Computed values

* rosiaite-type PbSb2O6, -4.5% biaxial strain parallel to (0001): LAK mean electron effective mass 0.38 electron masses
* β-Li3N, shear strain of +1.5% between the [11-20] and [1-100] directions: r²SCAN mean electron effective mass 0.35 electron masses
* tetragonal CTe2 (P4_2/mnm): r2SCAN+D3(BJ) mean electron effective mass 0.65 electron masses
* triclinic C5H6N2O4 (P-1): PBEsol+D3(BJ) (remark: doubtful) mean electron effective mass 3.44 electron masses
* monoclinic C2H6Hg (P2_1/c), shear strain of +1.12% between the [001] and [010] directions: r2SCAN+D3(BJ)-ATM mean electron effective mass 0.80 electron masses
* trigonal Na2SrSe2 (P-3m1), +2% biaxial strain parallel to (11-20): HSE06 mean electron effective mass 0.24 electron masses
* InAl3P2SbAs (Cm), -1% biaxial strain in the (100) plane: optPBE-vdW mean electron effective mass 0.15 electron masses
* tetragonal Al2Te3 (I4_1md): LDA mean electron effective mass 0.36 electron masses
* spinel ZnGa2O4 (Fd-3m): HSE06 mean electron effective mass 0.27 electron masses
* β-cristobalite SiO2 (I-42d), -1.2% biaxial strain in the (100) plane: PBEsol mean electron effective mass 0.53 electron masses [observed: SiO2 (amorphous): electron mass = 0.5 m_e (film, tunnelling effective mass, thermally grown thin oxide, Fowler-Nordheim tunnelling)]
* monoclinic C13H10N4Te5 (C2): rVV10 (remark: doubtful) mean electron effective mass 3.43 electron masses
* C10H12N2 (P21/c), at 2 GPa: rVV10 mean electron effective mass 1.22 electron masses
* hexagonal W2MoSe6 (P-6m2), under 0.5 GPa: r2SCAN+D3(BJ) mean electron effective mass 0.58 electron masses
* hexagonal KBeP (P6_3/mmc): LDA mean electron effective mass 0.40 electron masses
* triclinic Cs2H2SSe (P-1): PBEsol mean electron effective mass 0.36 electron masses
* orthorhombic NaAgTe (Cmme): PBEsol mean electron effective mass 0.39 electron masses